| compound | system | method | remark | E_a,app (from the gas-phase reactant) [eV] |
|---|---|---|---|---|
| decomposition of surface-bound N2H4 to surface-bound NH2NH and H on Ir(111) with 2.9 coadsorbed PF3 per nm² | 1.03 nm² of surface per periodic cell | r2SCAN+rVV10//rev-vdW-DF2 | the same calculation in rev-vdW-DF2 missed its lab check on clean surfaces' barriers; any barrier to entering the layer is left out | -1.17 |
| transfer of one iodine atom from CH3CH2I* to the surface, leaving C2H5*, on Mo(110) initially covered with 2.3 Cp rings/nm² | 1.75 nm² of surface per periodic cell | optB88-vdW//rev-vdW-DF2 | the same calculation in rev-vdW-DF2 missed its lab check on clean surfaces' barriers; any barrier to entering the layer is left out | -1.10 |
| reaction Al(CH3CH(CH2)CH3)2(Cp)* → Al(CH3CH(CH2)CH3)2* + (Cp)* on Al/Cu-terminated θ-CuAl2(101) | - | RPBE//rev-vdW-DF2 | only an estimate, as no saddle converged | 0.63 |
| the reaction HI* → H* + I* on Ru(0001) precovered with 9.8 CO per nm² | 1.02 nm² cell | r2SCAN+rVV10//rev-vdW-DF2 | the same calculation in rev-vdW-DF2 missed its lab check on clean surfaces' barriers; any barrier to entering the layer is left out; the saddle is mainly another motion than the bond's breaking | -0.74 |
| reaction Rh(C2H4)2(acac)* → Rh(C2H4)(acac)* + C2H4* on Rh(111) precovered with 11.4 Al per nm² | 1.57 nm² cell, acac: acetylacetonate | rev-vdW-DF2 | this method missed its lab check on clean surfaces' barriers; the layer has a lower arrangement that the search missed; the barrier may be far too high, as the path may not begin at the reactant's lowest pose; the surface itself rearranges; the search may have missed a lower arrangement of the layer | -3.47 |